Calculated properties

[HSE06 hybrid DFT] Cr₂Mo₆Sc₃Zr (R3m): density of states within about 0.4 eV of the Fermi energy = 0.782 states/eV per atom
[r2SCAN+SOC] VTaRh6 (P4/mmm): E_f = -0.52 eV atom⁻¹
[MACE-MPA-0 (machine-learned potential)] SnNiCdSe₄ (I-4), keeping the CdZnSnSe₄ lattice (remark: without LO-TO splitting): maximum zone-center phonon frequency (no LO-TO splitting) = 203 cm⁻¹
[DFT (PBEsol)] GaAlCuS₃Br (Cm): lowest optical phonon frequency at Γ (imaginary shown as negative) = 50.75 cm⁻¹